First-principles data

[transition-state theory on rev-vdW-DF2//r2SCAN+rVV10] a-SiO2 with a Si-CH3 coverage of 4.1 nm⁻², (cyclopentadienyl)tris(dimethylamido)hafnium adsorbed, 1.45 nm² supercell (remark: not checked against measurements; one patch of a glass that a learned potential made; the slab may have a lower form): Arrhenius activation energy for molecular desorption (250 °C) = 0.59 eV, log10(k_des/s⁻¹) for molecular desorption at 150 °C = 11.6, log10(k_des/s⁻¹) for molecular desorption at 250 °C = 13.0